First-principles data

Compound & Space group & Theory & DFT bandgap change ΔE$_{g}$ on going to the ZrBeSi-type phase [eV] & ΔV/V for the transformation to the ZrBeSi structure type [%] \\
\hline
ZrAuAl & F$\bar{4}$3m & the relaxation of a second structure type (r2SCAN) & -0.74 & -11.3 \\
ScCuSn & F$\bar{4}$3m & the relaxation of a second structure type (r2SCAN) & 0.00 & -4.8 \\
ZrNH & F-43m & the relaxation of a second structure type (r2SCAN) & -0.60 & -15.6 \\
half-Heusler NbRuSb & F$\bar{4}$3m & the relaxation of a second structure type (r2SCAN) & -0.57 & -12.0 \\
ScNiAs & F$\bar{4}$3m & the relaxation of a second structure type (r2SCAN) & -0.58 & -1.6 \\